DFT results

formula & space group & functional & shortest Cr–Cr bond length [angstrom] & shortest Ta–Ta bond length [angstrom] \\
\hline
hexagonal Ta$_4$Cr$_3$ intermetallic & #191 & r2SCAN & 2.45 & 2.58 \\